Calculated properties

| crystal | symmetry | case | theory | remark | magnetic moment [μB/atom] |
|---|---|---|---|---|---|
| PNi2GaO6 | R3, rhombohedral | - | HSE06 | - | 0.0 |
| Co2Pt2NiAl | C2/m, monoclinic | 120° magnetic spiral | PBEsol | - | 0.0 |
| MoCo5 | Cmmm | +1.5% biaxial strain in the (100) plane | r2SCAN | - | 1.1 |
| neptunium trichloride (NpCl3) | P63/m, hexagonal | - | AM05+U+SOC | - | 0.9 |
| Rb3OsS4 | I4/mmm, tetragonal | - | HSE06 | - | 0.1 |
| MnSnGe | I4mm, tetragonal | 90° magnetic spiral | PBEsol | - | 0.0 |
| Fe2Li6CuAg | Cm, monoclinic | - | LDA | - | 0.5 |
| ScHfCoZn | P4mm, tetragonal | - | PBEsol | - | 0.1 |
| Co2NiPd | P21/m, monoclinic | - | BEEF-vdW | - | 1.1 |
| Sb2CrO2S3 | I4/mmm, tetragonal | collinear AFM, moments changing sign from one (110) plane to the next | HSE06 | - | 0.0 |
| Ru2Co4Ag | R3m, rhombohedral | with the lattice vectors of Ru2Co4Cu | r2SCAN | - | 1.2 |
| Mn2Rh3Ge | P63/mmc, hexagonal | - | HSE12s | not the ground state | 1.6 |
| NpPt | Cmcm | - | PBEsol | - | 1.9 |
| Fe2P2O7 | C2/m | - | LDA | - | 0.7 |
| BaSrCo4O8 | P-3 | - | BLYP | - | 0.0 |
| KFeO3 | Pm-3m, cubic | with the lattice vectors of KOsO3 | LDA (VWN) | - | 0.8 |